First-principles data

Formula	Symmetry	Case	Theory	Remark	Result
ZnCaP	C2/m, No. 12	-	r2SCAN	-	effective mass of electrons 0.45 m0
GaInS2	C2/c, No. 15	(1 0 0) slab, 11.7 Å film	LDA	-	E_vac − E_F 5.24 eV
AlFeF6	P-31c, No. 163	neutral point defect V_Fe, 48-atom cell	DD-RSH-CAM	doubtful	calculated width of the largest electronic gap close to E_F 5.401 eV
Pt2Si	P31m	Sc substituting for Pt (4-fold site), 1 in 18	HSE06	-	electronic DOS in a window of about ±0.4 eV centered on the Fermi energy 0.174 states/eV per atom
RuSi4P4	P1, No. 1	point defect Pb_P (site 2 of 4), 1 in 16	r2SCAN+rVV10	-	total spin magnetic moment of the cell 1 Bohr magnetons; largest atomic spin magnetic moment 0.183 Bohr magnetons
ZrHfLa2O7	Imma, No. 74	neutral point defect V_La (site 2 of 2), 44-atom cell	r2SCAN+D3(BJ)-ATM	-	total spin magnetic moment of the cell 2.951 Bohr magnetons; largest atomic spin magnetic moment 0.369 Bohr magnetons
VB3	R-3m, No. 166	neutral point defect v_B (4-fold site), 32-atom cell, V-rich	PBEsol	-	defect formation enthalpy ΔH_f 1.50 eV
La2SiGe	P2_1/m, No. 11	-	r2SCAN	-	volume 26.5 Å^3/atom
ZnLi4N2	R-3m, No. 166	-	r2SCAN	-	calculated E_g 1.44 eV
Al3Au2RhHf3	P-62m, No. 189	(10-10) slab, 5.8 Å film	PBEsol+DMFT	-	calculated E_g 0.00 eV
CoIr8	I4/mmm, No. 139	-	r2SCAN	-	lattice parameter a 8.078 angstrom; unit-cell parameter c 3.809 angstrom
SnSi3CGe3	Amm2, No. 38	-	LDA	-	calculated E_g 0.00 eV
CrZrGe	P-62m, No. 189	(10-10) slab, 5.8 Å film	PBEsol	-	E_vac − E_F 3.75 eV
SnPd6Sb2	P-62m, No. 189	(10-10) slab, 12.9 Å film	HSE06	-	calculated E_g 0.00 eV
Ta2Mn3Ge	P63/mmc	neutral Ge vacancy, 36-atom cell, from the pure elements	MACE-MPA-0 (machine-learned potential)	-	defect formation enthalpy ΔH_f 3.28 eV
HfCu2BaSe4	I222, No. 23	(0 0 1) slab, 8.5 Å film	HISS	-	calculated E_g 3.45 eV